Computed values

Ge₆SSe₄Te (No. 156) by LDA (remark: doubtful: the gap is so narrow that the bands may be inverted) -> directionally averaged hole effective mass (harmonic mean) 0.329 m₀
Ir₂VZn (No. 123), +2% biaxial strain in the (001) plane by PET-OMat-S (machine-learned potential) -> volume 14 Å3/atom
ordered SrSe₀.₂₅Te₀.₇₅ (No. 65) by HISS+SOC -> volume 36 Å3/atom
BiSbSe2Te (P21/m), at 3 GPa by vdW-DF-cx -> volume 27 Å3/atom
Mg₂Ni₂Y (No. 139) by HSE (remark: without LO-TO splitting) -> highest phonon wavenumber at q = 0 (without LO–TO splitting) 343 1/cm
ordered Al₀.₅Ga₀.₅Sb₀.₇₅P₀.₂₅ (No. 35) by r2SCAN+rVV10 -> formation energy from the elements -0.3 eV atom⁻¹
BaPtZn (No. 187) by BLYP -> lowest optical phonon frequency at Γ (imaginary shown as negative) 67.86 1/cm
F₂NiO₂ (No. 2) by evGW@r2SCAN -> calculated band-gap energy 3.4 eV